First-principles data

DFT (PBEsol) gives AuInTe2 (#156) a crystallographic density Dx of 7.191 g/cc, an average nearest-neighbor distance of 2.744 Å, an a of 4.538 Å, a c-axis lattice parameter of 7.342 Å and an In-site bond length averaged over the 4 nearest neighbours of 2.863 Å. HSE06@PBE predicts that SnSiO4 (Cmmm) (+1% uniaxial strain along [001], other dimensions held) has a calculated minimum direct band gap of 3.526 eV. PET-OMat-S (machine-learned potential) predicts that Fe3TlS3 (#176) has a frequency of the lowest Γ-point optical mode (negative values denote imaginary frequencies) of 22.45 cm⁻¹. AM05 predicts that AuSn8Sb (C222) (+0.75% biaxial strain in the (001) plane) has a density of states N(E) averaged over approximately EF ± 0.2 eV of 0.469 states/eV per atom.